First-principles data

Task: estimate the ωB97X-D3(BJ) result for gaseous ZnMe(CH2Ph)⁺ (doublet, cation of: (benzyl)(methyl)zinc).
Answer: shortest Zn–C bond length (central atom to ligand) 1.927 angstrom, maximum Zn–C distance (central atom to ligand) 2.096 angstrom and θ_C-Zn-C 177 deg

Task: estimate the ωB97X-D3(BJ) result for gaseous ZnMe2(SMe2)⁺ (doublet, cation of: (dimethyl sulfide)dimethylzinc).
Answer: shortest Zn–C bond length (central atom to ligand) 1.950 angstrom, maximum Zn–C distance (central atom to ligand) 2.271 angstrom, Zn–S separation 2.328 angstrom, θ_C-Zn-C 104 deg, smallest carbon–zinc–sulfur angle 103 deg and largest ∠C–Zn–S 153 deg

Q: What does ωB97X-D3(BJ) give for gaseous ZnEtPh (name: ethyl(phenyl)zinc)?
A: The shortest Zn–C bond length (central atom to ligand) is 1.939 angstrom, the maximum Zn–C distance (central atom to ligand) is 1.950 angstrom and the θ_C-Zn-C is 180 deg.

Q: What does PBE0-D3(BJ) give for gaseous ZnEt2(C2H4)?
A: The smallest Zn-C interatomic distance, central atom to ligand is 1.946 angstrom, the maximum Zn-C distance between the central atom and its ligands is 3.172 angstrom, the IAO partial charge of the central Zn atom is 1.16 e and the QTAIM charge on the central Zn is 0.80 e.

Q: What does ωB97X-D3(BJ) give for gaseous ZnMePh⁺ (doublet, cation of: methyl(phenyl)zinc)?
A: The shortest Zn–C bond length (central atom to ligand) is 1.923 angstrom, the maximum Zn–C distance (central atom to ligand) is 2.032 angstrom and the θ_C-Zn-C is 179 deg.

Task: estimate the ωB97X-D3(BJ) result for gaseous ZnEt(nBu)⁺ (doublet, cation of: butyl(ethyl)zinc).
Answer: shortest Zn–C bond length (central atom to ligand) 2.008 angstrom, maximum Zn–C distance (central atom to ligand) 2.112 angstrom and θ_C-Zn-C 167 deg

Task: estimate the ωB97X-D3(BJ) result for gaseous ZnEt(tBu) (name: (tert-butyl)(ethyl)zinc).
Answer: shortest Zn–C bond length (central atom to ligand) 1.956 angstrom, maximum Zn–C distance (central atom to ligand) 1.972 angstrom and θ_C-Zn-C 180 deg

Q: What does ωB97X-D3(BJ) give for gaseous ZnCpCl⁺ (doublet, rearranged, cation of: chloro(cyclopentadienyl)zinc)?
A: The shortest Zn–C interatomic distance is 2.017 angstrom and the Zn–Cl separation is 2.060 angstrom.

Task: estimate the ωB97X-D3(BJ) result for gaseous ZnMe(iBu) (name: isobutyl(methyl)zinc).
Answer: shortest Zn–C bond length (central atom to ligand) 1.946 angstrom, maximum Zn–C distance (central atom to ligand) 1.957 angstrom and θ_C-Zn-C 180 deg

Q: What does PBE0-D3(BJ) give for gaseous ZnMe(CF3)?
A: The smallest Zn-C interatomic distance, central atom to ligand is 1.913 angstrom, the maximum Zn-C distance between the central atom and its ligands is 1.982 angstrom, the IAO partial charge of the central Zn atom is 1.17 e and the QTAIM charge on the central Zn is 0.87 e.

Q: What does PBE0-D3(BJ) give for gaseous [ZnMeEt]2?
A: The smallest Zn-C interatomic distance, central atom to ligand is 1.933 angstrom, the maximum Zn-C distance between the central atom and its ligands is 1.942 angstrom, the IAO partial charge of the central Zn atom is 1.15 e, the QTAIM charge on the central Zn is 0.80 e and the interatomic distance between the two central atoms is 3.055 angstrom.

Q: What does ωB97X-D3(BJ) give for gaseous Zn(MeCp)⁻ (singlet, rearranged, anion of: (methylcyclopentadienyl)zinc)?
A: The shortest Zn–C interatomic distance is 2.751 angstrom.

Task: estimate the ωB97X-D3(BJ) result for gaseous ZnEt(iPr) (name: ethyl(isopropyl)zinc).
Answer: shortest Zn–C bond length (central atom to ligand) 1.956 angstrom, maximum Zn–C distance (central atom to ligand) 1.964 angstrom and θ_C-Zn-C 179 deg

Q: What does PBE0-D3(BJ) give for gaseous ZnMe2(CO)?
A: The smallest Zn-C interatomic distance, central atom to ligand is 1.929 angstrom, the maximum Zn-C distance between the central atom and its ligands is 3.172 angstrom, the IAO partial charge of the central Zn atom is 1.18 e and the QTAIM charge on the central Zn is 0.83 e.

Task: estimate the ωB97X-D3(BJ) result for gaseous ZnMe(iPr) (name: isopropyl(methyl)zinc).
Answer: shortest Zn–C bond length (central atom to ligand) 1.946 angstrom, maximum Zn–C distance (central atom to ligand) 1.963 angstrom and θ_C-Zn-C 180 deg

Task: estimate the ωB97X-D3(BJ) result for gaseous Zn(MeCp) (name: (methylcyclopentadienyl)zinc).
Answer: shortest Zn–C bond length (central atom to ligand) 2.299 angstrom and maximum Zn–C distance (central atom to ligand) 2.313 angstrom